{"compound": "HfTaV2S8", "space_group": "P2/m", "system": "sheet, 2 layers", "method": "PBEsol+DMFT", "largest persistent d-electron local moment in the paramagnet [μB]": 1.193, "largest equal-time local magnetic moment of any d shell [μB]": 2.039, "quasiparticle mass enhancement factor m*/mb": 2.092}
{"compound": "Mg4CuGa intermetallic", "space_group": "C2/c, monoclinic", "system": "neutral native Mg interstitial, supercell size: 24 atoms, reference: pure elements", "method": "MACE-MPA-0 (machine-learned potential)", "defect formation energy [eV]": 0.81}
{"compound": "CsClF", "space_group": "I4/mmm, tetragonal", "method": "r2SCAN+SOC", "me* [mₑ]": 2.40}
{"compound": "YSc2Zn intermetallic", "space_group": "P4mm, tetragonal", "system": "neutral Zn-on-Sc antisite (13-fold site), supercell size: 32 atoms", "method": "HSE06", "DOS near EF (about ±0.4 eV) [states/eV per atom]": 0.938}
{"compound": "LiH3NI", "space_group": "P21, monoclinic", "system": "Ag at the Li position, 1 in every 12 substituted", "method": "HSE06+D3", "a-axis lattice constant [Å]": 4.502, "b-axis lattice constant [Å]": 5.983, "lattice parameter c [Å]": 7.453, "mean shortest interatomic distance from the doping site [Å]": 2.316, "volume change per atom [%]": 0.658}
{"compound": "hafnium rhodium antimonide Hf5RhSb2", "space_group": "I4/mcm, tetragonal", "system": "(101) surface, 12.2 Å thin film", "method": "GAM", "workfunction [eV]": 3.60}
{"compound": "Cd4SnS4Se", "space_group": "Cm, monoclinic", "system": "neutral missing Cd atom (site 4 of 4), supercell size: 30 atoms, reference: pure elements", "method": "r2SCAN", "defect formation energy [eV]": 1.27}
{"compound": "strontium oxide SrO2", "space_group": "Immm, orthorhombic", "system": "(100) surface, 14.7 Å thin film", "method": "r2SCAN", "VBM depth below vacuum [eV]": 3.42}
{"compound": "barium titanium molybdenum oxide Ba2TiMoO6", "space_group": "Fm-3m, cubic", "method": "r2SCAN", "a-axis lattice constant [Å]": 8.035}
{"compound": "titanium telluride Ti2Te3", "space_group": "C2/m, monoclinic", "system": "(100) surface, 12.0 Å thin film", "method": "PBEsol", "workfunction [eV]": 4.47}
{"compound": "K2SCl4Br2", "space_group": "I4/m", "system": "(101) surface, 22.7 Å film", "method": "HSE06", "VBM depth below vacuum [eV]": 6.61}
{"compound": "La3Co", "space_group": "Pnma", "system": "(001) surface, 9.7 Å film", "method": "HSE06", "DOS near EF (about ±0.2 eV) [states/eV per atom]": 1.052}
{"compound": "orthorhombic CaZrO3", "space_group": "Pnma", "system": "K substituting for Zr, 1 in 8", "method": "HSE06", "theoretical widest DOS gap near the Fermi level EF [eV]": 2.779, "theoretical E_gap (HOMO-LUMO) [eV]": 2.358, "total magnetization of the cell [μB]": 3, "maximum site-projected spin moment [μB]": 0.717}
{"compound": "Ti5Pt5Ge3Si2", "space_group": "Imm2", "system": "neutral Pt vacancy (site 2 of 3), 30-atom cell, from the pure elements", "method": "r2SCAN-L", "remark": "doubtful: it includes the strain energy of another functional's geometry", "defect formation energy [eV]": 3.03}
{"compound": "(100)-oriented Rb2MgClBr3 surface", "space_group": "Immm, orthorhombic", "system": "10.0 Å thin film", "method": "r2SCAN+D3(BJ)", "surface energy per unit area [J m-2]": 0.28}
{"compound": "sodium barium ruthenium oxide NaBa3RuO6", "space_group": "R-3c, rhombohedral", "system": "Co at the Ru position, 1 in every 4 substituted", "method": "r2SCAN+rVV10", "remark": "not the ground state", "total magnetization of the cell [μB]": 11, "maximum site-projected spin moment [μB]": 1.758}
{"compound": "ordered MoS1.5Te0.5", "system": "vanadium at the Mo position (next to 4 S and 2 Te) in a sheet, 1 in every 12 substituted", "method": "r2SCAN", "a-axis lattice constant [Å]": 3.283, "b-axis lattice constant [Å]": 5.652, "out-of-plane distance between the outermost atoms [Å]": 3.481, "avg. dopant–NN distance (6 neighbors) [Å]": 2.466, "ΔA_atom/A_atom [%]": 0.525}
{"compound": "IrRhCoNi intermetallic", "space_group": "R3m, rhombohedral", "method": "HISS", "theoretical E_gap [eV]": 0.00}
{"compound": "NaAg3ZrSe4", "space_group": "P-43m", "method": "BLYP", "enthalpy of formation [eV/atom]": -0.83}
{"compound": "KTlCl2", "space_group": "R3m", "method": "PBEsol", "C33 [GPa]": 36.89, "C44 [GPa]": 11.34, "Poisson's ratio (Voigt–Reuss–Hill average)": 0.346, "longitudinal sound velocity vl (polycrystalline) [km/s]": 2.659, "polycrystalline transverse sound velocity [km/s]": 1.291, "Debye characteristic temperature from elastic data [K]": 137.5}
{"compound": "Ta2V3Co intermetallic", "space_group": "R-3m, rhombohedral", "system": "Nb at the vanadium position, 1 in every 12 substituted", "method": "rev-vdW-DF2", "DOS near EF (about ±0.4 eV) [states/eV per atom]": 1.112}
{"compound": "Ca2PtAl3", "space_group": "R-3m", "system": "Mg substituting for Ca, 25% Mg", "method": "PBEsol", "DOS near EF (about ±0.4 eV) [states/eV per atom]": 0.429}
{"compound": "CaYRh2 intermetallic", "space_group": "P4/mmm, tetragonal", "method": "r2SCAN+D3(BJ)-ATM", "DOS near EF (about ±0.2 eV) [states/eV per atom]": 0.351, "Fermi velocity averaged over the Fermi surface [10⁵ m/s]": 8.119}
{"compound": "Ca2Ag4Zn3Al intermetallic", "space_group": "P-4m2, tetragonal", "system": "neutral missing Zn atom (5-fold site), supercell size: 30 atoms, reference: pure elements", "method": "HSE06", "remark": "doubtful: it includes the strain energy of another functional's geometry", "defect formation energy [eV]": 0.60}
{"compound": "SrMg4Y3 intermetallic", "space_group": "P4/mmm, tetragonal", "system": "Ag at the Mg position, 1 in every 16 substituted", "method": "PBEsol", "substitution energy E_sub [eV]": -0.34}
{"compound": "Th2NBiO", "space_group": "I-4m2", "method": "PBE0", "theoretical E_gap [eV]": 1.48}
{"compound": "Y5Ir2 intermetallic", "system": "(001) film, around 7 Å in thickness", "method": "HSE12+SOC", "workfunction [eV]": 3.04}
{"compound": "iron arsenide Fe3As", "space_group": "P63/mmc, hexagonal", "system": "(10-10) surface, 13.0 Å thin film", "method": "HSE06", "DOS near EF (about ±0.2 eV) [states/eV per atom]": 0.290, "degree of spin polarisation around EF [%]": -21.41, "maximum site-projected spin moment [μB]": 3.070}
{"compound": "MgAl4O7", "space_group": "C2/c", "system": "Si substituting for Al (site 2 of 2), 1 in 16", "method": "r2SCAN", "a-axis lattice constant [Å]": 12.40, "b-axis lattice constant [Å]": 8.712, "lattice parameter c [Å]": 5.254, "avg. dopant–NN distance (4 neighbors) [Å]": 1.653, "volume change per atom [%]": 0.670}
{"compound": "rubidium potassium beryllium arsenide Rb2K2BeAs2", "space_group": "R-3m, rhombohedral", "system": "(11-20) surface, 11.4 Å thin film", "method": "HSE06", "conduction band minimum below the vacuum level [eV]": 1.89}
{"compound": "SrPo", "space_group": "Fm-3m, cubic", "method": "HSEsol", "theoretical E_gap [eV]": 2.17}
{"compound": "Al7As4Sb3", "space_group": "Cm, monoclinic", "system": "neutral Sb-on-As antisite (site 1 of 4), supercell size: 28 atoms, reference: pure elements", "method": "PBEsol", "defect formation energy [eV]": 0.64}